compound, symmetry, case, functional, remark, result
the reaction TaCl5* + Al* → TaCl4* + AlCl* on Al-terminated Al3Ta(110) precovered with 17.2 Al per nm², -, 1.4 nm² cell, RPBE//rev-vdW-DF2, -, difference in gas-referenced transition-state energy between the covered and clean surfaces (covered − clean) 0.46 eV
"hydroxylated (111) surface of bixbyite-type In₂O₃, bearing 3.4 bridging OH groups per square nanometre", -, "reaction O-H* + Ga(NMe2)3 → O-Ga(NMe2)2* + HNMe2 (first ligand exchange), periodic surface cell, 1.78 nm²", RPBE//r2SCAN+rVV10, not checked against measurements; the path is probably at a poor site, "reaction energy with both reactants and products at infinite separation -0.59 eV; reaction energy from separated reactants to adsorbed products, before desorption -0.33 eV"
Si, Fd-3m, "interstitial Zn at the perfect 60° dislocation, Burgers vector 1/2⟨110⟩, line along ⟨110⟩, glide plane (111), core structure: glide set, with a 5/7 ring and its core atoms paired along the line, one defect per 15.4 Å of line", r²SCAN, -, "distance between Zn and its closest neighboring atom at the core, charge 0 2.67 angstrom; net atomic charge of Zn at the dislocation core from Löwdin population analysis, charge state 0 0.82 e; distance of the lowest-energy site from the dislocation core centre, charge state 0 0.9 angstrom; excess Voronoi volume, in the undecorated dislocation core, of the lowest-energy site for defect charge 0 6.4 %"
near-interface oxygen vacancy in the a-HfO₂/a-SiO₂ stack with 2 La substituted for 2 Hf next to the vacancy, -, "5.5 Å deep in a-HfO₂, measured from interface 1", r²SCAN, one site in one model; shallow levels aren't counted; includes a wider rearrangement of the stack, thermodynamically stable charge state with E_F at the valence band maximum of amorphous HfO₂ 0.00 e; stable charge state at the CBM of amorphous HfO₂ -2 e
non-crystalline In-Ga oxide of metal composition In:Ga = 1:5, -, "O atom (bonded to 1 In and 2 Ga; 2.43 Å from the defect) at interstitial H (charge -1; as a hydroxyl; nearest metals Ga at 2.3 Å, Ga at 2.5 Å, Ga at 2.6 Å, Ga at 2.7 Å and Ga at 2.9 Å)", r²SCAN, "such values missed their lab check; a learned potential made the glass; metals trap two of the electrons, and in HSE06 such forms are almost never as stable as charge +1; includes a lasting rearrangement of the glass", ¹⁷O C_Q 4.70 MHz; quadrupolar asymmetry parameter η_Q 0.60
Si2Cl6 adsorbed on Si-terminated CoSi2(111) precovered with 16.1 Si per nm², -, 1.12 nm² cell, rev-vdW-DF2, -, internal Cl-Si bond length of the adsorbate 2.05 angstrom; intramolecular Si–Si bond length of the adsorbed species 2.37 angstrom
non-crystalline Ga-Zn oxide of metal composition Ga:Zn = 2:1, -, "O atom (bonded to 1 Ga and 2 Zn; 3.51 Å from the defect) at interstitial H (charge -1; as a hydroxyl; nearest metals Ga at 2.4 Å, Zn at 2.5 Å, Zn at 3.1 Å, Ga at 3.1 Å and Zn at 3.2 Å)", LAK on r2SCAN geometries, such values missed their lab check; a learned potential made the glass; it may ionize in a larger cell; metals trap two of the electrons, ¹⁷O C_Q -4.29 MHz
diamond-cubic germanium, -, "single vacancy complexed with an interstitial F atom, at the measured lattice, charge 0, spin 1/2, about Cs symmetry, nucleus: Ge with 4 Ge at 2.43 to 2.45 Å, 2.43 Å from the atom with the most spin", HSE, sensitive to the k-mesh; the isotropic part lacks core polarization, ⁷³Ge principal hyperfine coupling constant of smallest magnitude -6.50 MHz; ⁷³Ge hyperfine principal value A_2 (ordered by magnitude) -7.52 MHz; principal ⁷³Ge HFCC of greatest magnitude -14.6 MHz
reaction Rh(CH2CHCHCH2)(Cp)* → Rh(Cp)* + CH2CHCHCH2* on Rh(211) precovered with 7.9 O per nm², -, cell cross-section 1.78 nm^2, RPBE//rev-vdW-DF2, "the surface itself rearranges; the layer rearranges into a higher form than its reference, and a lower one may exist; only an estimate, as no saddle converged; the reactant is unbound in this method, so this means little", activation energy from the adsorbed reactant 0.21 eV
wurtzite aluminium nitride, "P6₃mc, No. 186", "Ge atom occupying an Al lattice site complexed with a Si atom occupying an Al lattice site, charge -1, spin 1/2, about Cs symmetry, nucleus: N with 4 Al at 1.87 to 1.91 Å, 3.39 Å from the atom with the most spin, mean of 2 alike", DD-PBE0 on HSE06 geometries, this charge is never the stable one, isotropic ¹⁴N hfcc 10.1 MHz; ¹⁴N anisotropic hyperfine constant b (A∥ = a + 2b) 1.05 MHz; ¹⁴N quadrupole coupling constant e²qQ/h -0.14 MHz; N↑ − N↓ in the atom's Voronoi cell 0.033 electrons
amorphous 4:1:1 indium-gallium-zinc oxide, -, "O atom (neighbours In at 2.12 Å (which has 6 O), In at 2.14 Å (5 O), In at 2.17 Å (6 O), In at 2.29 Å (6 O)), non-defective cell, melt-quench realization 5, spectrum broadened by 1 eV, photon energies calibrated using the experimental ZnO peak", r2SCAN with a full core hole, such values missed their lab check; a learned potential made the glass, O K-edge XANES onset energy at σ = 0.25 Mb 531.79 eV; centroid energy of the O K-edge absorption spectrum between 528 and 548 eV 538.24 eV; 1st peak energy in O K-XANES (of 3 peaks) 533.7 eV; O K-edge XAS peak position (peak 2 of 3) 536.4 eV; O K-edge XANES peak position (peak 3 of 3) 538.8 eV
uncovered (111) face of iridium, -, "band of the symmetric C-H stretch of CH3 bonded to Al and Ir (one mode per cell) at the reacting site before the step Cl* + AlMe2* → AlMe2Cl (earlier: AlMe2Cl monomer dissociates at its bond to Cl), supercell cross-section 1.0 nm²", rev-vdW-DF2, not checked against measurements, out-of-plane IR intensity per cell 4.9 km/mol